PBE+D3(BJ) predicts that P2TeO8 in No. 12 has a minimum Te–neighbor distance d_min of 1.778 Å.